* wurtzite GaN, substitutional bromine on the nitrogen site (Br_N), charge +2: r²SCAN d(Br–Ga) for the 3 closest Ga atoms 2.42 Å, force constant k of the Br–Ga stretch (3 nearest Ga atoms) 5.1 eV/Å², separation between bromine and its 4th closest neighboring gallium atom 2.48 Å, bond-stretching force constant k between Br and its 4th closest Ga atom 3.9 eV/Å²
* ZB gallium monoarsenide, substitutional Br impurity at the As site, charge +2: HSE d(Br–Ga) for the 4 closest Ga atoms 2.77 Å, force constant k of the Br–Ga stretch (4 nearest Ga atoms) 0.1 eV/Å²